amorphous indium-zinc oxide (1:3 In:Zn), O atom (bonded to 4 Zn; to 3 Zn without the defect; 3.65 Å from the defect) at interstitial H (charge +1; as a hydroxyl; nearest metals Zn at 2.3 Å, Zn at 2.5 Å, In at 2.8 Å, In at 2.8 Å and In at 3.0 Å); r²SCAN (remark: such values missed their lab check; a learned potential made the glass; includes a lasting rearrangement of the glass); C_Q (e²qQ/h) of ¹⁷O: 2.32 MHz; quadrupole asymmetry parameter η: 0.27
GeS2 (amorphous), one Cl2 molecule; rev-vdW-DF2 on r2SCAN+rVV10 geometries (remark: not checked against measurements; a learned potential made the glass; for the intact gas, which may also react with the glass); ΔE_sol (free gas → lowest-energy site, negative if exothermic, median over 5 cells): -0.58 eV
amorphous 3:2:1 indium-gallium-zinc oxide, In atom (neighbours O at 2.05, 2.11, 2.11, 2.13 and 2.28 Å; nearest metal Ga at 2.84 Å; 2.27 Å from the defect) at an O vacancy (charge +2; the missing O was bonded to 1 In, 2 Ga and 1 Zn; nearest metals In at 2.3 Å, Ga at 2.3 Å, Ga at 2.4 Å, Zn at 2.9 Å and Ga at 3.0 Å); HSE06 ΔSCF on r2SCAN geometries (remark: not checked against measurements; a learned potential made the glass; without the cell's charged background, about 0.2 eV higher per unit of positive charge); In 3d BE shift vs. mean In BE of the defect-free film: 0.54 eV
amorphous 1:3:6 indium-gallium-zinc oxide, Zn atom (bonded to 4 O; 2.28 Å from the defect) at interstitial H (charge -1; as a hydroxyl; nearest metals Zn at 2.3 Å, Zn at 2.3 Å, Zn at 2.6 Å, Zn at 2.7 Å and In at 2.8 Å); r²SCAN (remark: not checked against measurements; a learned potential made the glass; metals trap two of the electrons, and in HSE06 such forms are almost never as stable as charge +1; without the cell's charged background, about 0.2 eV higher per unit of positive charge; with the core hole its sign may differ); initial-state Zn 1s core-level binding energy shift relative to the Zn average in the defect-free film: 0.17 eV; ΔEB(Zn 1s, initial state) with respect to the same site in the defect-free cell: 0.14 eV
a shorted capacitor of wurtzite Al0.67Sc0.33N (0001) between Pt(111) electrodes, 8 cation planes thick, ordered alloy with zigzag chains of the rarer cation, fcc Pt strained to fit the film, single domain, with 1/3 F added for each outermost cation at its top interface, polarized away from the top interface; r2SCAN+rVV10 (remark: not checked against measurements); mean cation–anion relative polar displacement along the plane normal in the bulk: 0.50 Å
amorphous indium-gallium oxide (2:1 In:Ga), O atom (bonded to 3 In; 3.15 Å from the defect) at an O vacancy holding two H (charge 0; as two H on metals; the missing O was bonded to 4 In; nearest metals In at 2.2 Å, In at 2.2 Å, In at 2.3 Å, In at 2.4 Å and Ga at 3.7 Å); r²SCAN (remark: not checked against measurements; a learned potential made the glass; with the core hole its sign may differ); initial-state O 1s core-level binding energy shift relative to the O average in the defect-free film: -0.37 eV; ΔEB(O 1s, initial state) with respect to the same site in the defect-free cell: -0.09 eV
first intermediate in the aqueous cleavage of the Si-Si bond of SiH3-SiH3 (a cluster model of silicon) by water, 6 further explicit waters, in pure water, associative path; at this point: adduct; B3LYP-D4/C-PCM; d(Si–Si) for the bond to the leaving group: 2.352 Å; Si-O bond length (entering group): 1.970 Å; angle between the newly bound group and the leaving group at the reaction center: 93 deg
the aqueous cleavage of the Hf-O bond of Hf(OH)F2-OHf(OH)3 (a cluster model of HfO2) by water, 3 further explicit waters, in pure water, hydrolysis; r2SCAN-D4/SMD//B3LYP-D4 (remark: this method missed its lab check; the change with temperature is unreliable; the metal has fewer neighbors than in many solids, so may react far more easily than its film; the metal may hold too few waters; ωB97M-V's barriers on metals are below measured ones; forms with a further bridge, which can be much lower, were left out); log10 k (Eyring, per bond, k in s⁻¹, 80 °C, pure water): 4.5; log10 k (Eyring, per bond, k in s⁻¹, 160 °C, pure water): 5.9
a single In adatom on bare Si(100), with buckled dimers (p(2×2)); transition-state theory on PBEsol with r2SCAN+rVV10's prefactor (remark: the same calculation in r2SCAN+rVV10 missed its lab check on barriers; the search for paths was incomplete; a saddle lies slightly off the traced path); adatom hop rate per path along the second-easiest diffusion direction at 25 °C: 340000 s⁻¹; adatom hop rate per path along the second-easiest diffusion direction at 100 °C: 8.1e+06 s⁻¹; adatom hop rate per path along the second-easiest diffusion direction at 250 °C: 3.1e+08 s⁻¹; adatom hop rate per path along the second-easiest diffusion direction at 400 °C: 2.3e+09 s⁻¹
Si3Ge (P-4m2) with Pb on 3.12% of the Ge sites (3.8×10²⁰ cm⁻³), ordered alloy, periodic array of neutral dopants, at the undoped r2SCAN lattice, no spin-orbit coupling; LAK on r2SCAN geometries (remark: not checked against measurements); number of free carriers each dopant contributes to the host bands: 0.00
initially clean InP(110) after adsorption of 10.9 I atoms per nm², reaction I(g) → I(surface), 1.47 nm² surface cell; RPBE//r2SCAN+rVV10 (remark: r2SCAN+rVV10 missed its lab check on metals; a rebuilt layer, which a real surface needn't reach); avg. reaction energy, zero to current coverage: -1.47 eV
amorphous 2:1:1 indium-gallium-zinc oxide, Zn atom (bonded to 4 O at 1.87 to 2.32 Å), pristine structure from quench run 8; LAK on r2SCAN geometries (remark: such values missed their lab check; a learned potential made the glass; the sign means little, as η is near 1); C_Q(⁶⁷Zn): 37.0 MHz